Computed values

formula	symmetry	case	method	E_vac − E_F [eV]
(10-1)-oriented Zr2NiAs surface	P2_1/m	spin polarization neglected	DFT (r2SCAN)	3.06
Zr3TiN4	R-3m	(01-15) surface	DFT (r2SCAN)	2.72
(10-10)-oriented Zr5Sn4 surface	P6_3/mcm	-	DFT (r2SCAN)	4.38
(110)-oriented FeCuAl surface	P4/nmm	-	DFT (r2SCAN)	4.78
(201)-oriented Hf2TiN2 surface	C2/m	-	DFT (r2SCAN)	2.80
(112)-oriented HfCoSi surface	Pnma	-	DFT (r2SCAN)	4.19
(0001)-oriented BaGdZn2Ge2 surface	P6_3/mmc	-	DFT (r2SCAN)	1.92
(111)-oriented MgRh2Sn surface	Fm-3m	-	DFT (r2SCAN)	3.57
(010)-oriented Sm2Pt3Ge5 surface	Ibam	-	DFT (r2SCAN)	4.26
Ti6PtIn	Pm-3	(110) surface	DFT (r2SCAN)	3.28
Ni2Ga	P63/mmc	(11-22) surface, no spin	DFT (r2SCAN)	4.60
TiAl2	Cmmm	(100) surface	DFT (r2SCAN)	4.24
(11-20)-oriented Chevrel phase CeMo6S8 surface	-	-	r²SCAN+rVV10	5.23
(113)-oriented HfCuSi2 surface	P4/nmm	-	DFT (r2SCAN)	4.14
(112)-oriented DyV2Ga4 surface	I4/mmm	-	DFT (r2SCAN)	4.09
La4In	I4/m	(310) surface	DFT (r2SCAN)	2.84